NaBrF (I4/mmm) by GGA-PBEsol → effective mass of electrons 0.66 mₑ
Y3O2 (R-3m), on the lattice of Y3N2 by vdW-DF3-opt1 (remark: doubtful: the average over energy may be far from the value at the Fermi level itself, and can even change the other way) → density of states N(E) averaged over approximately E_F ± 0.2 eV 0.821 states/eV per atom